{"formula": "cubic CaBe13", "sg": "Fm-3c, #226", "xc": "r2SCAN", "formation energy [eV/atom]": -0.10}
{"formula": "orthorhombic Sc5Hf5C2N8", "sg": "Cmmm, #65", "xc": "r2SCAN", "formation energy [eV/atom]": -1.92}
{"formula": "hexagonal Ba5Bi2O9Cl2", "sg": "P63/mmc, #194", "xc": "r2SCAN", "formation energy [eV/atom]": -2.28}
{"formula": "orthorhombic CuNiVO4", "sg": "Imma, #74", "xc": "r2SCAN+rVV10", "formation energy [eV/atom]": -1.75}
{"formula": "monoclinic Ir10Au22Be15", "sg": "P2/m, #10", "xc": "r2SCAN", "formation energy [eV/atom]": -0.32}
{"formula": "triclinic K6In2NHS5", "sg": "P1, #1", "xc": "r2SCAN+rVV10", "formation energy [eV/atom]": -1.08}
{"formula": "K2Co3Ga13", "sg": "Pmma", "xc": "PBEsol", "formation energy [eV/atom]": -0.23}
{"formula": "tetragonal ScHfSn", "sg": "P4/nmm, #129", "xc": "r2SCAN", "formation energy [eV/atom]": -0.56}
{"formula": "rhombohedral Na3Sc8Zr3S16", "sg": "R3m, #160", "xc": "PBEsol", "formation energy [eV/atom]": -1.85}
{"formula": "orthorhombic CsCuZrSe3", "sg": "Cmcm, #63", "xc": "r2SCAN", "formation energy [eV/atom]": -1.34}
{"formula": "wurtzite-derived ZnSiN2", "xc": "r2SCAN+rVV10", "formation energy [eV/atom]": -1.02}
{"formula": "PbGe24Si11O72", "sg": "P1", "xc": "r2SCAN", "formation energy [eV/atom]": -2.08}
{"formula": "rhombohedral KLa3NiPtTe3", "sg": "R-3m, #166", "xc": "r2SCAN+D4", "formation energy [eV/atom]": -1.40}
{"formula": "monoclinic LaIn3S6", "sg": "P21/m, #11", "xc": "HSE06", "formation energy [eV/atom]": -1.09}
{"formula": "tetragonal Tc9Al8Ge10", "sg": "I4mm, #107", "xc": "PBEsol", "formation energy [eV/atom]": -0.44}
{"formula": "rhombohedral Eu6TeO12", "sg": "R-3, #148", "xc": "r2SCAN", "formation energy [eV/atom]": -2.84}
{"formula": "trigonal CsMg6Ti11Cd3ZnB30", "sg": "P3m1, #156", "xc": "r2SCAN", "formation energy [eV/atom]": -0.71}
{"formula": "B37N35", "sg": "Cm", "xc": "r2SCAN", "formation energy [eV/atom]": -1.28}
{"formula": "monoclinic CaSnF6", "sg": "P21/c, #14", "xc": "rev-vdW-DF2", "formation energy [eV/atom]": -3.15}
{"formula": "orthorhombic RhTaO4", "sg": "Pbcn, #60", "xc": "HSEsol", "formation energy [eV/atom]": -2.14}
{"formula": "rhombohedral Ba2NiNbO6", "sg": "R-3m, #166", "xc": "r2SCAN+U", "formation energy [eV/atom]": -2.71}
{"formula": "tetragonal Y3SiN4F", "sg": "I4/mcm, #140", "xc": "r2SCAN", "formation energy [eV/atom]": -2.10}
{"formula": "CaSiF6", "sg": "P-31c", "expt.": "CaSiF6 (tetragonal): formation enthalpy -2824 kJ/mol (298.15 K)", "xc": "r2SCAN", "formation energy [eV/atom]": -3.77}
{"formula": "ScAl", "sg": "Cmcm", "xc": "r2SCAN", "formation energy [eV/atom]": -0.44}